Compound & System & Method & Remark & Radial force constant kr between Co and each of its 4 nearest O neighbours [eV/Å²] \\
\hline
ZnO & Co dopant on a Zn site, neutral charge state, spin magnetic moment 3 μB & GGA-PBEsol & sensitive to a small gap between the defect's levels & 5.9 \\